Crystal & System & Theory & Remark & Result \\
\hline
rock-salt MgO & vacancy–Ga defect pair (Va_Mg–Ga_Mg), energetically preferred configuration in each charge state & hybrid DFT (HSE06) & the supercell may bias an open shell's anisotropy; not checked against measurements & ΔE_form at ε_vol = -1.5% (hydrostatic), q = +1, EF at VBM 10 meV; ΔE_form at ε_vol = +1.5% (hydrostatic), q = +1, EF at VBM -16 meV; formation energy shift for q = +1 at EF = EV under -2% in-plane biaxial strain on (001), energetically preferred orientation 17 meV; formation energy shift for q = +1 at EF = EV under +2% in-plane biaxial strain on (001), energetically preferred orientation -60 meV; formation enthalpy change of the defect in charge state +1 with uniaxial loading along [110] to -1% strain, preferred orientation, Fermi energy at the valence-band edge 23 meV; formation enthalpy change of the defect in charge state +1 with uniaxial loading along [110] to +1% strain, preferred orientation, Fermi energy at the valence-band edge 19 meV \\
bare monoclinic ZrO2(-111) & Zr atom (bonded to 3 N, H and 5 C, and to O of the surface) of intact adsorbed ZrCp(NMe2)3, coverage 0.75 per nm² & HSE06 ΔSCF on r²SCAN+rVV10 geometries & its lab check passed, but had no case like this; its calibration, in a metal, may not carry over; less sure for a transition metal in a compound & BE(Zr 3d5/2) relative to E_vac of the surface prior to adsorption (single-line experimental calibration) 186.85 eV \\
formerly bare GaN(101̄0) after exchanging 4.1 N per nm² for F at 3 F per N & 0.99 nm^2 surface supercell & r²SCAN+rVV10 & from a provisional projection & arithmetic mean of the F-Ga ICOHP over added F atoms bonded to 2 Ga -4.37 eV; mean F-Ga bond order (ICOBI) for added F bonded to 2 Ga 0.39 \\
α-cristobalite SiO₂(101) at a hydroxyl coverage of 4.9 nm⁻² (one OH per silanol Si) & reaction O-SiH2(NHtBu)* + NH2 → O-SiH(NHtBu)* + NH3 (hydrogen abstraction by a radical; following O-H* + SiH2(NHtBu)2 → O-SiH2(NHtBu)* + tBuNH2; the grafted Si is bonded to one O of the surface), slab area 1.63 nm² per cell & r²SCAN+rVV10 & - & slab HOMO energy vs. vacuum before reaction -6.45 eV; vacuum-referenced LUMO level of the slab prior to the reaction -1.18 eV; transition-state shift in the cell's outward dipole with respect to the surface before the reaction step -0.23 e Å \\